Calculated properties

Measurements on Co21B6Sn2 (Fm-3m) find a saturation moment per atom of 0.514 μB (tau (Cr23C6 type), per Co atom, extrapolated to 0 K and infinite field). When Co21B6Sn2 [Fm-3m] is calculated with r2SCAN meta-GGA, the magnetization M is 0.90 μB per atom.

When Cs2KVI6 [Fm-3m] is calculated with r2SCAN meta-GGA, the magnetization M is 0.20 μB per atom.

We ran WC on PtCuF4 [Immm] (remark: doubtful: the smearing may have much effect on the result) and found that its magnetization M is 0.00 μB per atom.

We ran r2SCAN meta-GGA on Fe3Pd4 [R3] and found that its magnetization M is 1.54 μB per atom.